We ran ωB97M-V/SMD//B3LYP-D4 on Si–O bond breaking in SiF3-OGa(OH)2(H2O) (a cluster representing gallium silicate) via H3O⁺-assisted hydrolysis in water (3 added explicit waters, c(etchant) = 1 mol/L, along the associative path) (remark: this method missed its lab check; includes the metal's uptake of water; the metal may hold too few waters; forms with a further bridge, which can be much lower, were left out) and found that its electronic energy of adduct INT3 minus the sum of the electronic energies of the isolated reactants is -97.4 kJ mol⁻¹, its electronic energy of the fourth transition state relative to the separated reactants (Si-O breaks and H transfer) is -53.5 kJ/mol and its ΔE_elec of the product complex vs. separated reactants is -107.0 kJ mol⁻¹. When the aqueous cleavage of the Ti-N bond of Ti(OOH)(OH)2-NHTi(OH)3 (a cluster model of titanium nitride in peroxide) by H2O2 (keeping its O-O bond) (3 extra explicit H2O, [etchant] = 1 M, incoming ligand coordinates to the metal first) is calculated with ωB97M-V/SMD//B3LYP-D4 (remark: this method missed its lab check; includes the metal's uptake of water; the metal may hold too few waters; forms with a further bridge, which can be much lower, were left out), the ΔE_elec of I3 relative to the reactant asymptote, bond intact and a new group other than water on the metal is -142.0 kJ mol⁻¹ and the ΔE_elec of the product complex vs. separated reactants is -188.2 kJ mol⁻¹.